First-principles data

formula; system; theory; remark; bond dissociation energy at 0 K [eV]
gas-phase dissociation Si(nPr)(OMe)3 → Si(OMe)3 + nPr; -; CCSD(T)//ωB97X-D3(BJ); not checked against measurements; 4.04
gas-phase dissociation PdCl2(tmeda) → PdCl2 + tmeda; tmeda: tetramethylethylenediamine; r2SCAN-D4//ωB97X-D3(BJ); not checked against measurements; 3.14
gas-phase dissociation Mo(CO)5(SMe2) → Mo(CO)4(SMe2) + CO; -; B2GP-PLYP-D3(BJ)//ωB97X-D3(BJ); not checked against measurements; 1.64
the gas-phase dissociation GaBr3(SMe2) → GaBr3 + Me2S; -; CCSD(T)//ωB97X-D3(BJ); not checked against measurements; 1.11
dissociation of gaseous Mn(CF3)(CO)5 into Mn(CO)5 and CF3; -; PBE0-D3(BJ)//ωB97X-D3(BJ); not checked against measurements; 2.17
gas-phase dissociation BPhCl2 → BCl2 + Ph; -; CCSD(T)//ωB97X-D3(BJ); not checked against measurements; 5.12
gas-phase dissociation SbCl3(OMe2) → SbCl3 + Me2O; -; r2SCAN-D4//ωB97X-D3(BJ); not checked against measurements; 0.38
gas-phase dissociation Ni(vtms)(CO)3 → Ni(vtms)(CO)2 + CO; vtms: vinyltrimethylsilane; B2GP-PLYP-D3(BJ)//ωB97X-D3(BJ); not checked against measurements; 1.26